{"compound": "NbPd6Te", "space_group": "P4/mmm", "method": "r2SCAN", "dip position in the reflection spectrum [nm]": 480, "R at the reflectance dip [%]": 54}
{"compound": "BaZn", "space_group": "Pm-3m", "method": "r2SCAN", "dip position in the reflection spectrum [nm]": 660, "R at the reflectance dip [%]": 50}
{"compound": "AuCaAs", "space_group": "P6_3/mmc", "method": "r2SCAN", "dip position in the reflection spectrum [nm]": 420, "R at the reflectance dip [%]": 43}
{"compound": "PaHIBr", "space_group": "R3m", "method": "r²SCAN+rVV10", "dip position in the reflection spectrum [nm]": 580, "R at the reflectance dip [%]": 10}
{"compound": "Y6Ge2Te3Se", "space_group": "C2/m", "method": "r²SCAN+rVV10", "dip position in the reflection spectrum [nm]": 410, "R at the reflectance dip [%]": 30}
{"compound": "Mg5PdSn", "space_group": "P4/mmm", "method": "r2SCAN", "dip position in the reflection spectrum [nm]": 630, "R at the reflectance dip [%]": 49}
{"compound": "Zn2LaSi2", "space_group": "I4/mmm", "method": "r2SCAN", "dip position in the reflection spectrum [nm]": 490, "R at the reflectance dip [%]": 48}
{"compound": "Y3Ag4Ga4", "space_group": "Immm", "method": "r2SCAN", "dip position in the reflection spectrum [nm]": 430, "R at the reflectance dip [%]": 39}
{"compound": "Co3MnC", "space_group": "Pm-3m", "method": "r2SCAN", "dip position in the reflection spectrum [nm]": 680, "R at the reflectance dip [%]": 48}
{"compound": "Mo2TaSe6", "space_group": "C2/m", "method": "r²SCAN+rVV10", "dip position in the reflection spectrum [nm]": 580, "R at the reflectance dip [%]": 34}
{"compound": "Zn5AuCa6", "space_group": "Cmmm", "method": "r2SCAN", "dip position in the reflection spectrum [nm]": 580, "R at the reflectance dip [%]": 44}
{"compound": "CuIrBa2", "space_group": "Amm2", "method": "r2SCAN", "dip position in the reflection spectrum [nm]": 650, "R at the reflectance dip [%]": 40}